monoclinic hafnia, vanadium atom occupying a hafnium lattice site, q = +1
functional: PBEsol (partly with r2SCAN force constants) + T-matrix
remark: not checked against measurements; the defect's scattering is probably a little low; a charged defect's resonance can depend on the cell's size; the host's anharmonic force constants fit less well than usual
lowest resonance frequency in phonon scattering from the phase shifts, including broad resonances: 6.3 THz

beta-gallium(III) oxide (C2/m), (Be_Ga + Si_Ga) complex, charge 0, at a 4-fold site of Ga, C1 symmetry, local vibrational mode: the 2nd highest of 4
functional: DFT-r2SCAN
remark: its lab check passed, but had no case like this
²⁸Si→³⁰Si isotope shift of the harmonic frequency for the defect's Si atom: -9.8 cm-1
harmonic wavenumber shift Δν for ¹⁸O-for-¹⁶O substitution at one oxygen atom 1.65 Å from the defect's silicon: -15.1 cm-1

wurtzite ZnO with Cd on 25% of the cation sites, (0001) film at -2% biaxial strain, one quasi-random Zn36Cd12O48 cell, lowest unconstrained path found for polarization reversal in 48 formula units
functional: r2SCAN+rVV10
cell volume per cation at the saddle point: 25.38 Å³
transition-state c/a ratio: 1.703
calculated Eg (at the transition state): 0.71 eV

diamond cubic silicon, (Au_Si + Sb_Si) complex, charge 0, spin 1, about C3v symmetry, nucleus: Au with 3 Si at 2.39 to 2.40 Å and 1 Sb at 2.62 Å, part of the defect and with the most spin
functional: DFT-HSE06
remark: the ground state is unsure
integrated spin magnetization in the atom's Voronoi volume: 0.366 electrons
PAW-sphere s spin population of the atom: -0.008 electrons
spin-up minus spin-down p occupation in the atom's PAW sphere: 0.178 electrons
Nd↑ − Nd↓ in the atom's PAW sphere: 0.070 electrons

rhombohedral LAO (R-3c), P_i center, in the lowest-energy configuration along its migration path
functional: DFT-r2SCAN
remark: rough, as the host's stress is far from linear; depends on the cell's size; a rival form or path lies close; not checked against measurements
defect relaxation volume in charge state -1 at EF = E_VBM: 30.3 Å³
relaxation volume in charge state -1 with the Fermi level at the conduction band minimum: 31.2 Å³

Ga atom inserted into amorphous TiN, largest-void insertion with ionic relaxation, mean of the per-site values
functional: RPBE on r2SCAN geometries
remark: the same calculation in r2SCAN missed its lab check; a learned potential made the glass; a lower path may be missing; other atoms move most in some hops; an estimate, as the glass settled further at some sites; the glass settled further at some sites; single hops understate the barrier to diffusion
E_sol at the saddle point of the easiest hop, referenced to bulk Ga: 3.02 eV

a-InGaZnO4 (cooling rate 270 K/ps), O atom (neighbours Ga at 1.82 Å (which has 4 O), Ga at 1.88 Å (4 O), In at 2.28 Å (6 O); 2.59 Å from the defect) at an O vacancy (charge 0; the missing O was bonded to 2 In and 1 Ga; nearest metals In at 1.7 Å, In at 2.1 Å, Ga at 2.4 Å, Ga at 3.1 Å and Ga at 3.4 Å), 1 eV broadening applied, energy calibrant: measured ZnO peak
functional: r2SCAN with a full core hole
remark: such values missed their lab check; a learned potential made the glass; the structure isn't a minimum in HSE06
oxygen K-edge XAS onset (0.25 Mb cross-section threshold): 532.24 eV
O K-edge XAS centroid (528–548 eV): 538.31 eV
oxygen K-edge absorption peak energy (1st of 3 peaks): 534.5 eV
photon energy of O K-edge absorption peak 2 of 3: 539.4 eV
energy of the 3rd of 3 absorption maxima at the oxygen K edge: 546.3 eV

individual rhodium adatom on the surface of monolayer 1T-PtS2
functional: DFT-PBEsol
remark: the same calculation in r2SCAN+rVV10 missed its lab check on metal adatoms
ΔE_ads from the free atom (negative = exothermic): -3.892 eV

bare Rh(111), band of the scissor of CH2 bonded to C and two Rh (mixed with the antisymmetric deformation of CH3 bonded to C; one mode per cell) at the reacting site before the step Et* + H* → C2H6 (earlier: C2H6 dissociates at a bond to H), 1.0 nm² cell
functional: rev-vdW-DF2
remark: such values missed their lab check in r2SCAN+rVV10
harmonic frequency: 1397 cm-1

polar orthorhombic Hf0.5Zr0.5O2(111) thin film (space group Pca2_1) with iridium (111) top and bottom electrodes shorted together, 6 cation planes thick, ordered alloy, fcc Ir strained to fit the film, abrupt single-domain model, polarization counted from cubic fluorite, with 1/2 H added for each outermost cation at its top interface, polarized toward the top interface, at the interface that the polarization points toward
functional: r2SCAN+rVV10
remark: not checked against measurements
out-of-plane separation Δz between the film's outermost cations and the electrode's terminating plane: 2.89 Å
first-layer buckling of the electrode: 0.17 Å
areal Bader charge density of the nearer half of the electrode: -0.14 e/nm²
mean Bader charge on the outermost hydrogen atoms of the film: -0.30 e
mean Bader charge on the outermost oxygen atoms of the film: -1.24 e
maximum protrusion of film hydrogen beyond the film's outermost cations: 1.35 Å

Ti (P63/mmc), Mo on Ti's site at the prismatic ⟨a⟩ edge dislocation, Burgers vector 1/3⟨11-20⟩, line along [0001], glide plane (1-100), one defect per 9.2 Å of line
functional: DFT-PBEsol
remark: the same calculation in r2SCAN missed its lab check in other metals
binding energy to the dislocation (positive = attractive): 0.80 eV

amorphous InZnO_x (In/Zn = 1/3), O atom (bonded to 1 In and 3 Zn; 2.51 Å from the defect) at an O vacancy with one H 4.1 Å away (charge -1; as H on metal; the missing O was bonded to 1 In and 3 Zn; the metals nearest to the vacant site are In at 1.4 Å, Zn at 1.8 Å, Zn at 2.1 Å, Zn at 2.7 Å and Zn at 3.3 Å)
functional: DFT-r2SCAN
remark: such values missed their lab check; a learned potential made the glass; it may ionize in a larger cell; metals trap two of the electrons, and in HSE06 such forms are almost never as stable as charge +1
¹⁷O QCC (C_Q): -1.24 MHz
quadrupolar asymmetry: 0.33

MFM capacitor at V = 0 (film: Pca21 HfO2 (111), both electrodes: Ru (0001)), 6 cation planes thick, hcp Ru strained to fit the film, abrupt single-domain model, polarization counted from cubic fluorite, with 1/2 F added for each outermost cation at its top interface, polarized toward the top interface, planes counted from the interface that the polarization points away from
functional: r2SCAN+rVV10
remark: not checked against measurements
average Bader charge of the cations in cation plane 1: 2.57 e
average Bader charge of the cations in cation plane 2: 2.66 e
average Bader charge of the cations in cation plane 3: 2.66 e
average Bader charge of the cations in cation plane 4: 2.66 e
average Bader charge of the cations in cation plane 5: 2.66 e
average Bader charge of the cations in cation plane 6: 2.62 e

oxidative attack of H2O2 on the Si–Sn bond of the SiH3–SnH3 cluster model of SiGeSn in water, 3 extra explicit H2O, [etchant] = 1 M, one-step oxidation, not the lowest path found
functional: PBE0-D3(BJ)/SMD//B3LYP-D4
remark: this method missed its lab check
Δ‡G at 25 °C (greatest increase from the reactants or any preceding local minimum): 120.1 kJ/mol

nickel monosilicide (Pnma), freestanding 1.11-nm-thick (001)-oriented thin film, 16-atomic-layer slab, Si-terminated on both sides, unrelaxed spacing of 0.59 Å to the subsurface Ni layer, ordered H adlayer (5.9 atoms/nm²) on the top surface, T = 300 K, transport along [010], projected onto atomic spheres
functional: DFT-r2SCAN
fraction of the ballistic conductance carried by layer 6 from the top (Ni): 8.6 %
fraction of the ballistic conductance carried by layer 7 from the top (Ni): 9.0 %
fraction of the ballistic conductance carried by layer 8 from the top (Si): 2.2 %
fraction of the ballistic conductance carried by layer 9 from the top (Si): 2.1 %
fraction of the ballistic conductance carried by layer 10 from the top (Ni): 9.4 %
fraction of the ballistic conductance carried by layer 11 from the top (Ni): 9.2 %

wurtzite cadmium selenide (P63mc), W_Cd center
functional: r2SCAN+rVV10 with HSE06 band edges
remark: unreliable, as a larger cell changes the relaxation energy greatly
structural relaxation energy after a defect of charge +1 captures a hole: 0.27 eV